MgTi4V7O16 in R-3m, (10-17) facet by r2SCAN+U -> E_surf 1.67 J/m2
(ClF6)(BF4) in P4/n, (101) facet by DFT-r2SCAN (remark: perhaps lowered by a distortion) -> E_surf 0.20 J/m2
Nb2V4O9 in P1, (11-3) facet by DFT-r2SCAN -> E_surf 1.45 J/m2
Ca2TiReO6 in P21/c, (211) facet by DFT-r2SCAN -> E_surf 1.44 J/m2
TeO2 in P21/c, (011) surface by r2SCAN+D4 (remark: perhaps lowered by a distortion) -> E_surf 0.22 J/m2
chalcopyrite zinc germanium diarsenide, (211) facet by DFT-r2SCAN -> E_surf 0.77 J/m2
ZnThO3 in Pnma, (001) facet by DFT-r2SCAN -> E_surf 1.25 J/m2
GdBrCl in R3m, (11-20) surface by r2SCAN+rVV10 -> E_surf 0.73 J/m2
Gd2CrNiSi4 in Pmmn, (001) surface by DFT-r2SCAN -> E_surf 1.57 J/m2
PdTe4 in Pmna, (010) facet by r2SCAN+rVV10 -> E_surf 0.23 J/m2
NaHgAs in Pnma, (010) facet by r2SCAN+rVV10 -> E_surf 0.46 J/m2
PtMoO5 in P21/c, (010) surface by DFT-r2SCAN -> E_surf 1.03 J/m2
K2AlSiB6 in R3m, (0001) facet by DFT-r2SCAN -> E_surf 0.37 J/m2
MgRu2O6 in P-31m, (10-12) facet by DFT-r2SCAN -> E_surf 0.92 J/m2
MnFe8 in I4/mmm, (210) facet by DFT-r2SCAN -> E_surf 2.51 J/m2
V3MnC2 in Pc, (101) surface by DFT-r2SCAN -> E_surf 2.98 J/m2